- reaction Ru(CH2CHCHCH2)(PhEt)(g) + 2 CH3OH(g) → Ru(s) + 6 C2H4(g) + 2 CO(g), PhEt: ethylbenzene: CCSD(T) with measured sublimation enthalpies reaction enthalpy at 298 K 3.03 eV
- molybdenum film growth reaction MoF6(g) + 6 SiH(CH3)3(g) → Mo(s) + 6 SiF(CH3)3(g) + 3 H2(g): CCSD(T) with measured sublimation enthalpies reaction enthalpy at 298 K -9.77 eV
- the reaction 6 Al(CH3CH(CH2)CH3)3(g) + 1/2 [ScBr3]2(g) → Al3Sc(s) + 3 Al(CH3CH(CH2)CH3)2Br(g) + 12 CH3C(CH2)CH3(g) + 6 H2(g): CCSD(T) with measured sublimation enthalpies and rev-vdW-DF2's formation energy of the solid reaction enthalpy at 298 K 7.41 eV
- the reaction Pt(PF3)4(g) + 4 O3(g) → Pt(s) + 4 POF3(g) + 4 O2(g): CCSD(T) with measured sublimation enthalpies reaction enthalpy at 298 K -16.98 eV
- reaction Co(iPr-dad)2(g) + Si2Cl6(g) + H2(g) → CoSi2(s) + 6 C2H4(g) + 4 HCN(g) + 6 HCl(g), iPr-dad: 1,4-diisopropyl-1,4-diazabutadiene: ωB97M-V with measured sublimation enthalpies and rev-vdW-DF2's formation energy of the solid (remark: this method missed its lab check) reaction enthalpy at 298 K 12.07 eV
- reaction 5 MoH2Cp2(g) + 6 SiH3Cl(g) → Mo5Si3(s) + 10 CpH(g) + 3 SiCl2(g) + 9 H2(g): ωB97M(2) with measured sublimation enthalpies and rev-vdW-DF2's formation energy of the solid (remark: the same calculation in ωB97M-V missed its lab check) reaction enthalpy at 298 K 2.14 eV
- reaction Ti(N(CH3)2)3Cp(g) + 33/8 SiH2Cl2(g) → TiSi(s) + 2 SiHCl3(g) + 3 CH3NCH2(g) + 9/8 SiCl2(g) + 5/2 C2H4(g) + 17/8 H2(g): ωB97M-V with measured sublimation enthalpies and rev-vdW-DF2's formation energy of the solid (remark: this method missed its lab check) reaction enthalpy at 298 K 4.60 eV
- the reaction Rh(MeCp)(chd)(g) + 3/2 O3(g) → Rh(s) + cyclo[C(CH2)CHCHCHCH](g) + C6H6(g) + 3/2 O2(g) + 3/2 H2O(g), chd: 1,3-cyclohexadiene: ωB97M-V with measured sublimation enthalpies (remark: this method missed its lab check) reaction enthalpy at 298 K -5.94 eV
- reaction Co(CO)3(NO)(g) + 3/2 O2(g) → Co(s) + 3 CO2(g) + NO(g): ωB97M-V with measured sublimation enthalpies (remark: this method missed its lab check) reaction enthalpy at 298 K -8.17 eV
- reaction Ni(dmap)2(g) + CH3CH(CH3)OH(g) → Ni(s) + CH3C(CH3)O(g) + 2 HCN(g) + 2 CO(g) + 6 CH4(g), dmap: 1-dimethylamino-2-propoxide: CCSD(T) with measured sublimation enthalpies reaction enthalpy at 298 K 1.48 eV
- reaction TiF4(g) + 7/2 SiHCl3(g) + 4 H2(g) → TiSi2(s) + SiHF3(g) + 1/2 SiF2(g) + 21/2 HCl(g): CCSD(T) with measured sublimation enthalpies and rev-vdW-DF2's formation energy of the solid reaction enthalpy at 298 K 6.53 eV
- MoF5(g) + 39/4 SiH2Cl2(g) → MoSi2(s) + 5/4 SiF4(g) + 13/2 SiHCl3(g) + 13/2 H2(g): CCSD(T) with measured sublimation enthalpies and rev-vdW-DF2's formation energy of the solid reaction enthalpy at 298 K -10.19 eV
- reaction WH2Cp2(g) + 4/3 (CH3)2NNH2(g) → W(s) + 2 cyclo[CH2CH2CH2CHCH](g) + 4/3 CH3NCH2(g) + 2/3 N2(g): CCSD(T) with measured sublimation enthalpies reaction enthalpy at 298 K -2.15 eV
- reaction Ir(CH2CHCH2)(CO)3(g) + 3 (CH3)2NNH2(g) → Ir(s) + 3 CH3NCH2(g) + 3 HCN(g) + 3 CO(g) + 11/2 H2(g): CCSD(T) with measured sublimation enthalpies reaction enthalpy at 298 K 4.57 eV
- reaction Al(CH3)3(g) + 1/4 [CuCl]4(g) → Cu(s) + Al(CH3)2Cl(g) + CH3(g): ωB97M-V with measured sublimation enthalpies (remark: this method missed its lab check) reaction enthalpy at 298 K 0.56 eV